Computed values

Crystal  Space group  Method  Remark  Energy of mixing from BiI and BiBr in the C2/m structure [meV/atom]
ordered BiI<sub>0.75</sub>Br<sub>0.25</sub>  Cm, No. 8  PBE+D3+SOC  doubtful: it includes the strain energy of another functional's geometry  4.880
ordered BiI<sub>0.5</sub>Br<sub>0.5</sub>  C2/m, No. 12  vdW-DF-cx  doubtful: it includes the strain energy of another functional's geometry  3.410